Calculated properties

Compound, Space group, Functional, Remark, Formation energy from the elements [eV/atom]
Al5 Ir4 Nb1, P4/mmm, optB88-vdW, doubtful: it includes the strain energy of another functional's geometry, -0.78
Pt4AlGa, Pmc21, MS-B86bl, doubtful: it includes the strain energy of another functional's geometry, -0.66